First-principles data

Hf2TiV3In2C2 (Fmmm) by DFT (r2SCAN) (remark: doubtful: the cell and its end members may not have kept one structure) -> energy relative to the composition-weighted average of HfTi2InC and HfV2InC in their P4/mmm forms -3.335 meV atom⁻¹